First-principles data

## Na2PaTiS4 (space group #10)
DFT (r2SCAN) results
total DOS at the Fermi energy calculated with SOC: 0.04 per eV per atom